Simulation summary

Crystal; Symmetry; System; Functional; Remark; Result
HfCoGe; P-62c, No. 190; substitutional Mn impurity at the Co site (Mn_Co) (next to 6 Ge and 3 Hf), site fraction 1/12; LDA; doubtful; total magnetization of the cell 1.056 μB
B-Nb2O5; C2/c; Zr substituting for Nb, 1 in 8; r²SCAN; -; "total magnetization of the cell 1 μB; maximum local spin moment 0.636 μB"
BeO; F-43m; Cl substituting for O, 1 in 27; DD-RSH-CAM; doubtful; "total magnetization of the cell 0.000 μB; maximum local spin moment 0.000 μB"
NaScP2S6; Fdd2; Ge substituting for P, 12.5% Ge; MS0; -; "total magnetization of the cell 1 μB; maximum local spin moment 0.099 μB"
CsK2YbP2O8; P-3m1, No. 164; substitutional N impurity at the O site (N_O) (site 1 of 2), site fraction 1/16; PBEsol; "4f levels left out; 4f moments left out"; "total magnetization of the cell 1.001 μB; maximum local spin moment 0.518 μB"
HfGe2SiO8; Pm, No. 6; neutral Ge-site vacancy (V_Ge) (site 1 of 2), periodic cell with 48 atoms; r²SCAN; -; "total magnetization of the cell 3.99 μB; maximum local spin moment 0.704 μB"
chalcopyrite CuAlS2; I-42d, No. 122; substitutional Ni impurity at the Al site (Ni_Al), site fraction 1/8; PBEsol+SOC; doubtful: the moment doesn't fit the electron count, so bands are partly filled on this k-mesh; "total magnetization of the cell 2.845 μB; maximum local spin moment 1.154 μB; max. abs. orbital moment on a single atom 0.110 μB"
NaSr2RuO6; P2_1/c, No. 14; neutral Ru-site vacancy (V_Ru), periodic cell with 40 atoms; r2SCAN+rVV10; -; "total magnetization of the cell 4 μB; maximum local spin moment 0.819 μB"
NaFeSe2O8; C2/m, No. 12; substitutional Cl impurity at the O site (Cl_O) (site 3 of 3), site fraction 1/24; LDA; -; "total magnetization of the cell 14 μB; maximum local spin moment 3.837 μB"
Mg7ZnO8; Pmmm, No. 47; neutral Mg-site vacancy (V_Mg) (site 2 of 4), periodic cell with 32 atoms; LDA; -; "total magnetization of the cell 1.999 μB; maximum local spin moment 0.231 μB"
Lu2Ti2O7; C2/m, No. 12; substitutional Hf impurity at the Lu site (Hf_Lu), site fraction 1/6; r2SCAN+D3(BJ); -; "total magnetization of the cell 1 μB; maximum local spin moment 0.296 μB"
MnHfAs2O8; I-4m2, No. 119; neutral O-site vacancy (V_O) (3-fold site), periodic cell with 36 atoms; mTASK; not the ground state; "total magnetization of the cell 15 μB; maximum local spin moment 4.716 μB"
GaAl7N8; Fmm2, No. 42; neutral Al-site vacancy (V_Al) (site 3 of 4), periodic cell with 48 atoms; AM05; doubtful: the moment doesn't fit the electron count, so bands are partly filled on this k-mesh; "total magnetization of the cell 0.538 μB; maximum local spin moment 0.047 μB"
ScGaN2; R-3m, No. 166; neutral Sc-site vacancy (V_Sc), periodic cell with 28 atoms; BEEF-vdW; doubtful: the moment doesn't fit the electron count, so bands are partly filled on this k-mesh; "total magnetization of the cell 1.855 μB; maximum local spin moment 0.176 μB"
Al3BP3As; Pmm2, No. 25; substitutional Sn impurity at the P site (Sn_P) (next to 2 Al and 2 B), site fraction 1/12; BLYP; doubtful: the moment doesn't fit the electron count, so bands are partly filled on this k-mesh; "total magnetization of the cell 0.754 μB; maximum local spin moment 0.176 μB"
wurtzite GaAs; P6_3mc, No. 186; substitutional Ni impurity at the Ga site (Ni_Ga), site fraction 1/18; PBEsol; doubtful; "total magnetization of the cell 0.250 μB; maximum local spin moment 0.098 μB"